Calculated properties

Q: What does DFT-PBEsol give for rhombohedral Zn4Mg3Te7 (space group R3m, no. 160)?
A: The electron band mass is 0.11 m0.

Task: estimate the DFT-r2SCAN result for LiCd2InTe3Se (space group Cm).
Answer: electron band mass 0.16 m0

Q: What does mBEEF give for monoclinic ZrHf2SeS5 (space group Cm, no. 8)?
A: The electron band mass is 0.62 m0.

Task: estimate the r²SCAN+D3(BJ)-ATM+SOC result for orthorhombic ordered RbAuSe0.5Te0.25S0.25 (space group Imm2, no. 44).
Answer: electron band mass 0.46 m0

Q: What does DFT-HSE06 give for monoclinic ordered AlSb0.4As0.6 (space group Cm, no. 8)?
A: The electron band mass is 0.33 m0.

Q: What does AM05 give for monoclinic ordered MgZr0.5Ti0.5O3 (space group C2/m, no. 12) (remark: doubtful)?
A: The electron band mass is 0.90 m0.

Q: What does DFT-r2SCAN give for NaLi3Sn2O6 (space group P1)?
A: The electron band mass is 0.43 m0.

Task: estimate the DFT-r2SCAN result for orthorhombic Be3Cd2S3Se2 (space group Imm2, no. 44).
Answer: electron band mass 0.23 m0

Task: estimate the DFT-PBEsol result for rhombohedral ordered Mg0.4Zn0.6S0.2Te0.8 (space group R3m, no. 160).
Answer: electron band mass 0.12 m0

Q: What does DFT-r2SCAN give for rhombohedral Ba2CsO6I (space group R3, no. 146)?
A: The electron band mass is 0.59 m0.

Q: What does optB86b-vdW give for rhombohedral ordered LiMg0.5Hg0.5F3 (space group R3, no. 146)?
A: The electron band mass is 0.63 m0.

Q: What does DFT-HSE06 give for tetragonal CdAgCuGeTe4 (space group I-4, no. 82)?
A: The electron band mass is 0.07 m0.